optB88-vdW//r2SCAN+rVV10 gives the reaction TiBr4 → TiBr3* + Br* at a full inhibitor layer of aniline (bound by aniline → C6H6N* + ½ H2; 1.9 per nm²), less one molecule per cell, on clean (0001) facet of Ru (in-plane cell area 1.57 nm²) (remark: not checked against measurements; from a constrained structure, not a true saddle) a ΔETS (vs. separated reactants) of -3.45 eV and a ΔETS = ETS(with inhibitor) − ETS(without inhibitor), best site on each surface of 0.14 eV.

rev-vdW-DF2//r2SCAN+rVV10 predicts that the reaction MoCl5 → MoCl4* + Cl* at a full inhibitor layer of aniline (bound by aniline → C6H6N* + ½ H2; 3.9 per nm²) on clean (100) facet of Cu (in-plane cell area 1.01 nm²) (remark: not checked against measurements; the inhibitors move aside, over an unknown barrier; the top may be a constrained point on the way into the layer) has a ΔETS (vs. separated reactants) of 0.46 eV and a ΔETS = ETS(with inhibitor) − ETS(without inhibitor), best site on each surface of 3.42 eV.

rev-vdW-DF2//r2SCAN+rVV10 gives the reaction [C5H14NSi]* + Hf(NMe2)4 → NMe2* + [C5H14NSi]Hf(NMe2)3* (Hf(NMe2)4 = tetrakis(dimethylamido)hafnium) at a full inhibitor layer of (dimethylamino)trimethylsilane (bound by SiMe3(NMe2) → SiC5H14N* + ½ H2; 1.9 per nm²) on clean (111) facet of Ir (in-plane cell area 1.59 nm²) (remark: not checked against measurements) a ΔETS (vs. separated reactants) of 1.46 eV, an Ea from the adsorbed state of 2.17 eV and an energy change of reaction from isolated reactants to adsorbed products of 0.83 eV.

HSE06-D3(BJ)//r2SCAN+rVV10 gives the reaction [C4H9S]* + MoO2Cl2 → Cl* + [C4H9S]MoO2Cl at a full inhibitor layer of butanethiol (bound by BuSH + OH* → C4H9S* + H2O; 5.8 per nm²) on hydroxylated hexagonal La2O3(0001), with 10.0 OH per nm² (1.20 nm² cell) (remark: not checked against measurements; from a constrained structure, not a true saddle; the constraint may raise the top; the slab has a lower form; the surface has many forms, and lower ones may exist) a ΔETS (vs. separated reactants) of 0.66 eV and an Ea from the adsorbed state of 1.01 eV.